First-principles data

Within hybrid DFT (HSE06), InS (Pnnm) (carriers: holes, level: amset-hse06, length: 16, thickness: 5, oxide: 1, gates: 2, supply: 0.7, off: -8) is found to have a subthreshold swing of the p-type transistor of 70 mV per decade, a drain-induced barrier lowering of the p-type transistor of 55 mV/V, a mobility of holes along the channel of 54.6 cm²/(V s) and a rate at which polar phonons scatter the channel's holes of 94.9 per ps.